Computed values

[PBEsol ΔSCF on r²SCAN+rVV10 geometries] hydroxylated hexagonal La2O3(0001) with a surface OH concentration of 10.0 × 10¹⁴ cm⁻², surface O atom (bonded to 2 La, and to Zr of the adsorbate; 0.3 Å below the adsorbate-free surface's top heavy atom) beside the adsorbed product of the step O-H* + Zr(NMe2)4 → O-Zr(NMe2)3* + HNMe2, at a coverage of 0.83/nm² (remark: its lab check passed, but had no case like this; one of several forms of this termination; the surface is metastable, as it has a lower form; the substrate's O line converged slowly; the product may have lower forms; a little less sure, as it converged slowly): core-level O 1s binding-energy shift (relative to the substrate's own line) = 0.18 eV
[optB88-vdW//rev-vdW-DF2] atomic H adsorbed on Rh(211) precovered with 10.3 B per nm², 1.07 nm² cell (remark: the same calculation in rev-vdW-DF2 missed its lab check on clean surfaces): formation energy (against H2(g)) = -0.65 eV, change in adsorption energy from the clean surface (positive if weaker) = -0.13 eV
[r²SCAN ΔSCF on r²SCAN+rVV10 geometries] bare β-Si3N4(0001), C atom (bonded to H and 2 C, and to Si of the surface) of intact adsorbed Ru(EtCp)2, coverage 0.67 per nm² (remark: its lab check passed, but had no case like this; the surface is metastable, as it has a lower form; partly dissociated, with a bond stretched by over 18%): core-level C 1s binding energy (from the vacuum level of the adsorbate-free surface, calibrated to one measured line) = 289.53 eV
[r²SCAN on HSE06 geometries] 4H-SiC (P63mc), Tc on Si's site, 4H polytype, charge +1, spin 1, on the quasi-cubic site of Si, about C3v symmetry, nucleus: Si with 4 C at 1.87 to 1.91 Å, 3.09 Å from the atom with the most spin, mean of 3 alike (remark: the isotropic part lacks core polarization): isotropic ²⁹Si hyperfine coupling a = -24.7 MHz, axial ²⁹Si hyperfine coupling b (A∥ = a + 2b) = -2.20 MHz